{"formula": "amorphous SiO2 bearing 4.1 fluorine atoms per square nanometer", "case": "P atom (bonded to 3 O and C) of intact adsorbed BuPO3H2, coverage 0.69 per nm²", "xc": "PBEsol ΔSCF on r2SCAN+rVV10 geometries", "remark": "not checked against measurements; one small patch, and a learned potential made the glass; the surface is metastable, as it has a lower form", "core-level P 2p3/2 binding-energy shift (relative to P bonded to 3 O and C in gaseous BuPO3H2) [eV]": 1.53}